| formula | space group | case | method | remark | result |
|---|---|---|---|---|---|
| tetragonal YNbO4 | - | V_O defect | DD-RSH-CAM | further charges may be stable | transition level above valence band (+2/+1) 3.90 eV; transition level below conduction band (+2/+1) 2.73 eV; transition level above valence band (+1/0) 4.82 eV; transition level below conduction band (+1/0) 1.81 eV |
| scandium sulfide (Sc2S3) | Fddd | Sc_i defect | r²SCAN with HSE06 band edges | further charges may be stable | transition level above valence band (+3/+2) 1.85 eV; transition level below conduction band (+3/+2) 0.15 eV |